First-principles data

| compound | space group | case | method | remark | CQ(⁹¹Zr) [MHz] |
|---|---|---|---|---|---|
| monoclinic O₂Zr | P2₁/c | ruthenium substituting for zirconium, charge -3, spin 1/2, about C1 symmetry, nucleus: Zr with 7 O at 2.12 to 2.30 Å and 1 Ru at 2.68 Å, 2.68 Å from the atom with the most spin | r2SCAN on HSE06 geometries | not checked against measurements; this charge is never the stable one | 19.3 |